| compound | symmetry | functional | result |
|---|---|---|---|
| L12 MgAg$_3$ | - | EAM (force field) | G$_{VRH}$ 21.09 GPa; polycrystalline Young's modulus (Hill) 58.41 GPa; C11 96.65 GPa; C12 78.29 GPa; C44 36.43 GPa |
| CoNi$_2$Cu | P3m1 | EAM (force field) | G$_{VRH}$ 68.13 GPa; polycrystalline Young's modulus (Hill) 177.4 GPa; C11 270.1 GPa; C12 127.6 GPa; C13 73.67 GPa; C33 261.5 GPa |